Simulation summary

Crystal  Case  Method  Remark  Result
a-In-Zn-O (cation ratio In:Zn = 1:5)  O atom (of a hydroxyl; neighbours Zn at 1.93 Å (which has 4 O), Zn at 1.97 Å (4 O); H at 0.982 Å; 0.98 Å from the defect) at interstitial H (charge +1; as a hydroxyl; nearest metals Zn at 2.4 Å, Zn at 2.6 Å, Zn at 2.6 Å, Zn at 2.8 Å and Zn at 2.9 Å)  r2SCAN ΔSCF  a learned potential made the glass; includes a lasting rearrangement of the glass; without the cell's charged background, about 0.2 eV higher per unit of positive charge  core-electron binding energy shift ΔCEBE of O 1s from the O mean in the defect-free film 0.77 eV
dehydrated amorphous SiO2 surface exposing strained silicon atoms and bearing 1.4 free OH groups per square nanometer  O atom (bonded to C and Si; one of 3 alike) of intact adsorbed Si(OEt)4, at a coverage of 0.69/nm²  PBEsol ΔSCF on r2SCAN+rVV10 geometries  not checked against measurements; one small patch, and a learned potential made the glass; the surface is metastable, as it has a lower form; at best metastable, as a reacted form is lower  O 1s XPS chemical shift with respect to gaseous tetraethyl orthosilicate (O bonded to C and Si) 1.11 eV
amorphous SiO2 with an orthorhombic Hf0.5Zr0.5O2(100) overlayer  O atom (bonded to 1 Si at 1.58 Å and 1 Hf at 2.06 Å with an angle of 99°; 6.6 Å from the defect's centre; 0.6 Å into the amorphous SiO2 from the interface) at an O vacancy with added H (charge +1; 0.4 Å into the orthorhombic Hf0.5Zr0.5O2 from the interface) in a stack  PBEsol ΔSCF on HSE06 geometries  atoms' shifts narrowly missed their lab check; one small model of the interface; the alloy is an ordered stand-in; includes a wider rearrangement of the stack; includes this model's interface dipole  O 1s core-level shift from the average line within undefected orthorhombic-phase Hf0.5Zr0.5O2 -0.06 eV; initial-state effect on the O 1s core-level shift relative to the mean O 1s line of defect-free orthorhombic Hf0.5Zr0.5O2 -0.81 eV; final-state contribution to the O 1s core-level shift relative to the average line inside defect-free orthorhombic Hf0.5Zr0.5O2 0.75 eV
a-In-Zn-O (cation ratio In:Zn = 1:2)  O atom (neighbours Zn at 1.95 Å (which has 4 O), In at 2.08 Å (4 O), In at 2.19 Å (5 O), Zn at 2.29 Å (5 O); 2.65 Å from the defect) at an O vacancy holding one H (charge -1; as H on metal; the missing O was bonded to 3 In and 2 Zn; nearest metals In at 1.8 Å, Zn at 2.1 Å, In at 2.3 Å, In at 2.8 Å and Zn at 2.9 Å)  LAK ΔSCF on r2SCAN geometries  not checked against measurements; a learned potential made the glass; it may ionize in a larger cell; metals trap two of the electrons, and in HSE06 such forms are almost never as stable as charge +1; without the cell's charged background, about 0.2 eV higher per unit of positive charge  core-electron binding energy shift ΔCEBE of O 1s from the O mean in the defect-free film 0.44 eV